First-principles data

cobalt palladium silicide CoPd2Si6 [P-3m1, No. 164] / LDA / N(E) within ~0.2 eV of E_F: 0.202 states/eV per atom
tantalum tungsten rhenium phosphide TaW2ReP4 [C2, No. 5] / MS-B86bl (remark: doubtful: it includes the strain energy of another functional's geometry) / formation energy: -0.40 eV per atom
ZrNbN2 [P4/mmm] / SevenNet-0 (machine-learned potential) (remark: without LO-TO splitting) / highest phonon wavenumber at q = 0 (without LO–TO splitting): 367 cm^-1
hafnium titanium bismuth phosphide Hf3TiBi2P2 [P3m1, No. 156] / PBEsol / cell volume per atom: 20.1 Å3/atom
strontium silver iridium germanide SrAgIrGe2 [I-4m2, No. 119] / WC / N(E) within ~0.2 eV of E_F: 0.541 states/eV per atom
magnesium cadmium zinc selenide Mg2CdZn2Se5 [R3m, No. 160], (0001) in-plane biaxial strain of +1.5%, no out-of-plane cell relaxation / r2SCAN / ε(0): 8.9
scandium indium aluminum nitride Sc2InAlN4 [R3m, No. 160] / PET-OMat-S (machine-learned potential) (remark: without LO-TO splitting) / highest phonon wavenumber at q = 0 (without LO–TO splitting): 661 cm^-1
W-Ru-Al compound W2Ru5Al [Amm2, No. 38] / PET-OMAD-S (machine-learned potential) / G_H: 102.9 GPa / Hill Young's modulus E_H: 275.3 GPa / Poisson's ratio (Hill): 0.337 / polycrystalline P-wave velocity: 5.594 km s⁻¹ / transverse acoustic velocity v_T in polycrystalline form: 2.772 km s⁻¹ / Debye temperature from elastic wave velocities: 384.8 K
Mg2Cd3S3Te2 [R3m, No. 160], +1.6% axial strain in the [11-20] direction / r2SCAN (remark: without LO-TO splitting) / highest phonon wavenumber at q = 0 (without LO–TO splitting): 367 cm^-1
Mg-Ga compound MgGa2 [C2/c, No. 15] / PBEsol / average distance from the Ga site to its 10 nearest neighbors: 2.902 angstrom
Y2PdRh [P4/mmm] / PBEsol / single-crystal elastic constant C13: 85.16 GPa / single-crystal elastic constant C33: 156.4 GPa / single-crystal elastic constant C44: 37.42 GPa / unscreened plasma energy averaged over polarisation directions: 5.465 eV / Drude plasma frequency for light polarized along c: 5.711 eV / (ρλ)_avg over directions: 10.91 10⁻¹⁶ Ω m²
BaIn5 [P6/mmm] / r2SCAN / cell volume per atom: 29.6 Å3/atom
HgSnAsSb [I212121, No. 24] / AM05 (remark: doubtful: it includes the strain energy of another functional's geometry) / formation energy: 0.02 eV per atom
Zn2Ga2Sn2Sb5As [C2, No. 5] / PBEsol (remark: without LO-TO splitting) / highest phonon wavenumber at q = 0 (without LO–TO splitting): 216 cm^-1
WZrTa2Ge2 [I4mm] / HSE12s / N(E) within ~0.2 eV of E_F: 0.447 states/eV per atom
Ba2Al4Si3Sn [P-4m2, No. 115] / PBEsol / lowest optical phonon frequency at Γ (imaginary shown as negative): 56.96 cm^-1 / ab-plane electron-phonon resistivity at 300 K: 15.28 uOhm cm / c-axis ρ_e-ph at 300 K: 180.2 uOhm cm / electron-phonon coupling constant λ: 0.525 / electronic mean free path ℓ at 300 K: 6.920 nm